Calculated properties

Crystal; Symmetry; Functional; Result
AlScIn2N4; #119; PET-OMat-S (machine-learned potential); atomic volume 11.6 A^3/atom
InAl3N4; #156; PET-MAD-S 1.6 (machine-learned potential); "average κL at 300 K 96.72 W m-1 K-1; κL perpendicular to c at 300 K 124.0 W m-1 K-1; lattice thermal conductivity κL along c at 300 K 42.09 W m-1 K-1; directionally averaged lattice thermal conductivity at 300 K without isotope scattering 97.29 W m-1 K-1"